Simulation summary

At the PBEsol level, monoclinic RuCo<sub>2</sub>Ni (Cm, No. 8) shows a distance from ruthenium to the closest atom in its first coordination shell of 2.494 Å and a maximum first-shell Ru–neighbour separation r<sub>max</sub> of 2.541 Å.
According to PBEsol, NiIn5 (I4/mcm) has a volume per atom of 21.5 Å^3/atom.
According to PBEsol, orthorhombic IrCo<sub>5</sub>Al<sub>2</sub> (Amm2, No. 38) has a volume per atom of 11.6 Å^3/atom.
At the MACE-MPA-0 (machine-learned potential) level, Ti2AlN (P63/mmc) (-1.5% biaxial strain in the (11-20) plane) shows a volume per atom of 12.9 Å^3/atom.
According to r2SCAN, trigonal AuCu<sub>4</sub>In<sub>3</sub> (P3m1, No. 156) has an average DOS within approximately ±0.2 eV of the Fermi level of 0.327 states/eV per atom.
At the PBEsol level, orthorhombic Pd<sub>3</sub>Al (Cmmm, No. 65) shows an average DOS within approximately ±0.2 eV of the Fermi level of 0.533 states/eV per atom.
According to HSE06, trigonal Au<sub>4</sub>Ga<sub>3</sub>Sb<sub>3</sub> (P3m1, No. 156) has an average DOS within approximately ±0.2 eV of the Fermi level of 0.318 states/eV per atom.
According to r2SCAN, Hf2InP (P63/mmc) (+0.75% biaxial strain in the (0001) plane) has an average DOS within approximately ±0.2 eV of the Fermi level of 0.287 states/eV per atom, an energy difference ΔE with respect to the unstrained lattice of 1.165 meV atom⁻¹ and a half-trace of the in-plane stress tensor (compression negative) of 1.222 GPa.
At the HSE06 level, rhombohedral ordered ScIn<sub>0.5</sub>Ga<sub>0.5</sub>O<sub>3</sub> (R3, No. 146) shows a computed minimum direct band gap of 4.899 eV.
According to PBEsol, rhombohedral ZnTiH<sub>6</sub> (R-3m, No. 166) has a volume per atom of 6.3 Å^3/atom.
At the MACE-MPA-0 (machine-learned potential) level, rhombohedral BaCoC<sub>2</sub>O<sub>6</sub> (R-3m, No. 166) shows a K<sub>0</sub> of 70 GPa.
According to revTPSS, cubic Ti<sub>3</sub>Si (Fm-3m, No. 225) has a formation energy from the elements of -0.40 eV/atom.
According to mTASK, tetragonal Sr<sub>2</sub>GaNbO<sub>6</sub> (I4/m, No. 87) (remark: doubtful) has a hole effective mass (harmonic mean over directions) of 1.423 mₑ.
At the HISS level, monoclinic C<sub>6</sub>Cl<sub>2</sub>N<sub>2</sub>S<sub>4</sub> (P2<sub>1</sub>/c, No. 14) (pressurized to 6 GPa) shows a computed minimum direct band gap of 1.347 eV.
According to LAK, Cu2SbSn (Cmmm) has a computed E<sub>gap</sub> of 0.00 eV.
According to LDA+SOC, rhombohedral Sb<sub>4</sub>Te<sub>3</sub> (R-3m, No. 166) (uniaxial [11-20] strain of -4.5%) (remark: doubtful: it relaxed to a cell whose proportions differ from the given one's by over 8%) has a volume per atom of 29.9 Å^3/atom.
At the r2SCAN+SOC level, Au2CeGa2 (I4/mmm, No. 139) shows a magnitude of the largest atomic orbital magnetic moment of 0.336 Bohr magnetons.
At the r2SCAN level, rhombohedral C<sub>4</sub>Si (R3m, No. 160) (uniaxial [0001] strain of -1.2%) shows a mean transverse normal strain of 0.126 %.
According to r2SCAN-L, orthorhombic WAu<sub>5</sub>Pd<sub>2</sub> (Fmmm, No. 69) (remark: doubtful: it includes the strain energy of another functional's geometry) has a formation energy from the elements of 0.20 eV/atom.
At the PBEsol level, triclinic Cu<sub>2</sub>CdSiSeS<sub>3</sub> (P1, No. 1) shows a formation energy from the elements of -0.48 eV/atom.
At the HSE06+D3(BJ) level, Ta2PdS6 (C2/m) (remark: doubtful) shows a computed minimum direct band gap of 0.668 eV.
At the SevenNet-0 (machine-learned potential) level, cubic CaFe<sub>7</sub>O<sub>12</sub> (Im-3, No. 204) (remark: not the ground state) shows a min. optical phonon freq. at Γ (imag. as negative) of -112.5 cm-1.
At the HSEsol level, cubic ordered Sr<sub>0.25</sub>Ca<sub>0.75</sub>Po (Pm-3m, No. 221) (+1% biaxial strain parallel to (110)) shows a computed E<sub>gap</sub> of 2.07 eV.
At the r2SCAN+SOC level, tetragonal Ti<sub>3</sub>Mo<sub>4</sub> (I4/mmm, No. 139) (pressurized to 5 GPa) shows an average DOS within approximately ±0.2 eV of the Fermi level of 0.987 states/eV per atom.